First-principles data

[DFT (PBE)] orthorhombic NdOs₂B₂ (Fddd, #70): density ρ = 11.91 g/cm3, energy above the lowest-energy combination of other phases = -71 meV per atom, D(EF) = 0.38 per eV per atom